gallium nitride (GaN), Cr on the Ga site, charge 0, spin 3/2, about C1 symmetry, nucleus: Ga with 4 N at 1.92 to 1.95 Å, 3.23 Å from the atom with the most spin by HSE06 hybrid DFT => ⁶⁹Ga quadrupolar coupling constant CQ 3.17 MHz, asymmetry of the EFG tensor 0.88, Voronoi atomic spin population ρ 0.014 electrons, s contribution to the site's PAW-sphere spin magnetisation 0.004 electrons, p contribution to the site's PAW-sphere spin magnetisation 0.005 electrons, atomic d spin population ρd (PAW sphere) 0.003 electrons
polar orthorhombic (Pca21) ZrO2 with Sr on 6.25% of the cation sites and compensating vacancies on 3.12% of the O sites, (001) film at 0% biaxial strain, one quasi-random Zr30Sr2O62 cell by r2SCAN+rVV10 (remark: not checked against measurements) => lattice parameter a 5.293 Å, b 5.067 Å, c-axis length 5.134 Å
stack of MoS2, MoS2 and WS2 (bottom to top) in AbA BaB CbC stacking, registry given bottom first, anions in caps, strained to a shared lattice constant a by HSE06 on r2SCAN+rVV10 geometries (remark: not checked against measurements) => calculated band gap 1.57 eV
clean ruthenium (0001) surface, reaction PC4H11O3* + PC4H10O3* → P2C8H19O5* + H2O* at a full inhibitor layer of butylphosphonic acid (bound by BuPO3H2 → PC4H10O3* + ½ H2; 5.7 per nm²), 1.57 nm² supercell by transition-state theory on rev-vdW-DF2//r2SCAN+rVV10 (remark: r2SCAN+rVV10 missed its lab check on layers' densities and losses; a lower path may exist; faster ways of decomposing weren't searched; other bonds change too; the product can fall back, so it assumes a further step that takes 1 s; the products may lie far above their lowest places) => log10 of the net turnover frequency in s⁻¹ at 150 °C, neglecting competing reactions -12.3, log10 of the net turnover frequency in s⁻¹ at 250 °C, neglecting competing reactions -9.9, log10 of the net turnover frequency in s⁻¹ at 350 °C, neglecting competing reactions -8.3, log10 of the net turnover frequency in s⁻¹ at 450 °C, neglecting competing reactions -7.1
Si(OEt)4 adsorbed on bare amorphous InGaZnO4, coverage 0.86 per nm², intact by r2SCAN+rVV10 (remark: one small patch, and a learned potential made the glass; at best metastable, as a reacted form is lower in r2SCAN+rVV10) => shortest O(adsorbate)-Zn(surface) bond length 2.04 Å, shortest O(adsorbate)-Ga(surface) bond length 1.90 Å, shortest Si(adsorbate)-O(surface) bond length 1.68 Å, maximum change in Si–O bond length upon adsorption 0.276 Å, maximum change in C–O bond length upon adsorption 0.028 Å
cubic diamond (carbon), substitutional Nb atom, Δμi = 0 for all elements, relative to the elemental phases by HSE06 hybrid DFT (remark: not converged with the cell's size; a hybrid suits this metal reservoir poorly; not checked against measurements) => formation energy E_f of the defect with charge -1 for a Fermi level at the top of the valence band 16.91 eV
solid Zr(C7H7)2Cl2 (C7H7 has SMILES C=Cc1cc[cH-]c1), crystal of discrete molecules packed in C2/c, 2 f.u. in the primitive cell by rev-vdW-DF2 (remark: this method missed its lab check on differences between like compounds; probably too high, as the crystal has no thermal expansion or disorder) => entropy of sublimation at 298 K and 1 bar 230 J/(mol K)
monoclinic HfO2 [P21/c], Li on Hf's site, net spin 1 μB at charge 0 and 0 μB at charge -1 by r2SCAN meta-GGA (remark: the host also self-traps holes; from an extrapolated curve; such barriers missed their lab check, and real ones can be far lower) => classical barrier for hole capture at charge state -1 (configuration-coordinate diagram) 0.03 eV, Marcus activation energy for hole capture by the defect in charge state -1 0.05 eV
amorphous Al₂O₃ with a surface OH density of 7.2 nm⁻², surface Al atom (bonded to 5 O, and to N of the adsorbate; 1.9 Å below the adsorbate-free surface's top heavy atom) beside intact adsorbed benzotriazole, 0.90 nm⁻² coverage by PBEsol ΔSCF on r2SCAN+rVV10 geometries (remark: its lab check passed, but had no case like this; one small patch, and a learned potential made the glass; the surface is metastable, as it has a lower form; its calibration, in a metal, may not carry over) => Al 2p3/2 binding energy (referenced to the vacuum level of the adsorbate-free surface, calibrated to one measured line) 79.43 eV
12.5 cat.% La + 6.25 cat.% Ce co-doped tetragonal ZrO₂ (P42/nmc) with compensating O vacancies on 3.12% of O sites, σ = 0, single SQS configuration, Zr₂₆La₄Ce₂O₆₂ by r2SCAN meta-GGA (remark: the same calculation in r2SCAN+rVV10 missed its lab check; the tetragonal cell is distorted, and is tetragonal only on average) => εr^S (static, mean) 39.7, lowest eigenvalue of the clamped static dielectric tensor 28.4, intermediate principal low-frequency dielectric constant at constant strain, ionic plus electronic 33.5, largest principal static dielectric constant at fixed strain 57.2
S vacancy near the interface between amorphous SiO₂ and monolayer MoS₂, SiO₂ on top, 1.5 Å into the monolayer MoS2 from interface 1, total charge 0, reaction: the S vacancy + H2 → 2 H on its cations by HISS (remark: one path at one site in one model; a higher saddle may be missing; a lower spin state wasn't relaxed; not checked against measurements) => saddle-point energy relative to the neutral site and H₂ at infinite separation 0.51 eV
amorphous In-Ga-O with In:Ga = 3:1, O atom (bonded to 2 In and 1 Ga; 2.44 Å from the defect) at an O vacancy holding two H (charge 0; as two H on metals; the missing O was bonded to 1 In and 2 Ga; nearest metals Ga at 1.8 Å, In at 2.2 Å, Ga at 2.5 Å, Ga at 2.9 Å and Ga at 3.5 Å) by r2SCAN meta-GGA (remark: such values missed their lab check; a learned potential made the glass) => C_Q (e²qQ/h) of ¹⁷O 4.49 MHz, asymmetry ηQ of the quadrupole coupling tensor 0.80
H loss from AlH(CH₃)₂* to give Al(CH₃)₂* and H* on the Al-terminated (001) facet of θ-CuAl₂ already covered by 21.9 Cu adatoms per nm², surface cell area 1.46 nm² by harmonic transition-state theory on RPBE//rev-vdW-DF2 (remark: the surface itself rearranges; the layer rearranges into a lower form than its reference; it may split as it lands; the layer has a lower arrangement that the search missed; the barrier may be too high, as the path starts above the reactants' lowest state; counts from the reactant's rearranged layer; the layer is metastable) => log10 of the forward rate constant in s⁻¹ at 200 °C 0.9, log10 of the forward rate constant in s⁻¹ at 300 °C 3.2, log10 of the forward rate constant in s⁻¹ at 400 °C 4.8
titanium nitride (TiN) [Fm3̄m, No. 225], A step, running along a close-packed direction and exposing a square microfacet, on N-terminated (111) terraces, stepped (335) surface, 9.5 Å terraces separated by unreconstructed monolayer-high steps, edge termination favored by PBEsol at the middle of the chemical potential range, least coordinated site N with 3 neighbors, 0.33 N atoms per period short of the bulk-plus-terrace count, evaluated for the N atom having 5 neighbors in a 2.53 Å radius by DFT (PBEsol) => outward displacement from the bulk position normal to the vicinal surface -0.11 Å, average bond length change relative to bulk -0.5 %
gas-phase dissociation Ru(dmbd) → Ru + dmbd, dmbd: 2,3-dimethylbutadiene by ωB97M-V//ωB97X-D3(BJ) (remark: not checked against measurements; an atom's spin-orbit lowering may be too small) => 0 K bond dissociation energy 2.36 eV
clean α-MoO₃(010) surface, ligand transfer O* + COF2 → O-COF* + F*, which hands F to a top Mo atom (originally bonded to 6 O), 1.29 nm² surface cell by r2SCAN+rVV10 (remark: the slab may be too thin) => d(F–Mo) of the new bond in the product 1.89 Å, d(C–O) of the new bond in the product 1.33 Å
gas-phase dissociation GeMe3(NEtMe)⁺ → GeMe2(NEtMe) + CH3⁺ by ωB97M-V//ωB97X-D3(BJ) (remark: not checked against measurements) => energy change on dissociation at 0 K 5.89 eV
(Ga, Sb) co-doped rutile TiO₂ with 4 Ga and 4 Sb on Ti sites in 8 formula units, lowest-energy arrangement identified, zero stress, space group P4̄21m by DD-PBE0 on r2SCAN+rVV10 geometries (remark: not checked against measurements) => calculated band gap 3.46 eV
GaAs [F-43m], ordered alloy with C on 1 of 8 Ga sites, neutral Ga7CAs8 cell of symmetry F-43m, in tension along [111], other stresses relaxed by RPBE (remark: past the peak, where the crystal may have given way) => Cauchy stress at 8.4% tensile strain 4.36 GPa
tetragonal (P42/nmc) Hf0.5Zr0.5O2 with Sc on 6.25% of the cation sites, compensating vacancies on 1.56% of the O sites and uncompensated vacancies on 3.12% of the O sites, stress-free, one quasi-random Hf15Zr15Sc2O61 cell by DFT (PBEsol) (remark: not checked against measurements; the tetragonal cell is distorted, and is tetragonal only on average) => mean high-frequency relative permittivity 5.81
surface step CH₃CH₂OH* + Cl* → CH₃CH₂O* + HCl* on the (111) face of iridium by rev-vdW-DF2 => O-H bond length in the transition state (breaking bond) 2.39 Å, H···Cl distance in the TS geometry (bond making) 1.31 Å, magnitude of the TS imaginary frequency with the slab atoms held fixed 219 cm^-1, Q_ads^TS (Bader, net) -0.39 e, zero-point energy contribution to the forward activation barrier -0.16 eV
Ce-substituted β-Ga₂O₃ (C2/m, Ce on Ga sites, Ce/(Ce+Ga) = 8.33 at.%, 3.2×10²¹ cm⁻³), neutral dopant in a periodic supercell, site coordinated by 6 O, undoped r2SCAN lattice parameters, without SOC by HSE06 on r2SCAN geometries (remark: not checked against measurements) => doped-to-undoped conduction band velocity ratio at the filling level for one electron per dopant, corrected for supercell band folding 1, unfolded conduction band (CB) weight at the Fermi level for an electron density equal to the dopant density 83 %, Ce-derived fraction of the conduction band (CB) at the nominal Fermi level for one electron per impurity 1.6 %, pre-doping CB weight on the replaced atom at EF for 1 e⁻ per dopant 4.1 %
substitutional Si_Hf defect at the (110) 180° domain wall of Pca2_1 HfO₂, with the tetragonal pattern reversed and the polar layers in register, charge 0, defect at (0, 0, 0) of the non-polar parent's cell, one defect per 73 Å² of wall by HSE06 on r2SCAN+rVV10 geometries (remark: not checked against measurements) => magnitude of the defect energy difference between the two domains 0.002 eV
4H-polytype SiC, (0001̄) surface with bilayer steps, remaining dangling bonds terminated by H, reaction SiCl2(g) → SiCl2* (addition to dangling bonds; the Si atom bridges the two sites) at an atom of a step's edge and a top atom bonded to it (bare Si and bare C), 2.62 nm² surface cell by rev-vdW-DF2//r2SCAN+rVV10 (remark: not checked against measurements; one of the step's bonds has already formed) => precursor-state adsorption energy before reaction (negative = bound) -1.68 eV
surface step CH₃CH₂C(O)CHCHCCHCH* + O* → CH₃CH₂C(O)CCHCCHCH* + OH* on the (110) face of molybdenum by rev-vdW-DF2 (remark: this method missed its lab check) => activation barrier with respect to the separately adsorbed reactants 1.39 eV
low-cristobalite SiO₂ (101) facet terminated by single silanols at 4.9/nm², N atom (in C4H13MoN2; bonded to 2 C and Mo; N-C 1.45 to 1.46 Å, N-Mo 1.89 Å) of the adsorbed product of the step O-Mo(NMe2)3* → O-MoH(NMe2)2* + MeN=CH2 (earlier: Mo(NMe2)4 binds at O-H and loses NMe2 as HNMe2), 0.61 nm⁻² coverage by PBEsol ΔSCF on r2SCAN+rVV10 geometries (remark: not checked against measurements; not fully relaxed in its magnetic state; the product may have lower forms) => core-level N 1s binding-energy shift (relative to N bonded to 2 C and Mo in gaseous Mo(NMe2)4) 1.48 eV
Sn atom occupying the N lattice site of a freestanding h-BN single layer by HSE06 hybrid DFT (remark: such values missed their lab check) => (+/0) level relative to the valence band maximum 1.32 eV, ε(+1/0) vs. vacuum -5.25 eV, (0/−) level relative to the valence band maximum 3.64 eV, ε(0/-1) vs. vacuum -2.92 eV
fluorinated anatase TiO2(101), with 10.3 F per nm², reaction Ti(acac)2* + F* + Hacac(g) → Ti(acac)3* + HF(g) at a top Ti atom (originally bonded to 4 O and 2 F), 1.16 nm² cell by r2SCAN+rVV10 (remark: not checked against measurements; a state may be metastable; crowded by its periodic images) => ΔE of ligand uptake 0.78 eV
3-atom indium nucleus on the clean MgO(100) surface, lowest-energy flat-lying configuration by r2SCAN+rVV10 => minimum In–In distance within the cluster 3.00 Å, distance to the nearest surface O atom 2.44 Å, Bader net charge on the supported cluster (positive = electron-deficient) -0.13 e, cluster net spin magnetic moment from Hirshfeld analysis 0.7 μ_B, cluster–substrate binding energy excluding the relaxation of the detached cluster (positive = bound) 1.88 eV
H_i in amorphous Ga₂O₃, 180-atom supercell, sample 6, EF at the CBM, referenced to ½H₂ by r2SCAN meta-GGA (remark: a learned potential made the glass; not checked against measurements) => min. E_f over sites (charge state +1) -0.78 eV, energy of formation at the most favourable site (charge -1, only the hydride included at -1) 0.46 eV
the aqueous cleavage of the Si-N bond of Si(OH)2F-NHSiH3 (a cluster model of silicon nitride) by HF with H3O⁺, 3 further explicit waters, etchant at 1 mol/L, its parts already together, associative path by B3LYP-D4/C-PCM (remark: this method missed its lab check; ωB97M-V's Si-N barriers are far below those from measured etch rates) => Gibbs free energy rise ΔG (25 °C, between the two barrier-defining points of ωB97M-V) 39.8 kJ mol⁻¹
the reaction Si2H6* → SiH3SiH2* + H* on Si-terminated CoSi2(111) precovered with 6.3 CH2CHCH2 per nm², 1.12 nm² cell by harmonic transition-state theory on optB88-vdW//rev-vdW-DF2 (remark: the same calculation in rev-vdW-DF2 missed its lab check on clean surfaces' barriers; the surface itself rearranges; the layer rearranges into a higher form than its reference, and a lower one may exist; the search may have missed a lower arrangement of the layer; the barrier may be too low, as DFT didn't follow the whole path; a lower path may have been missed) => log10(k_rev/s⁻¹) at 300 °C, per site at unit coverages 3.2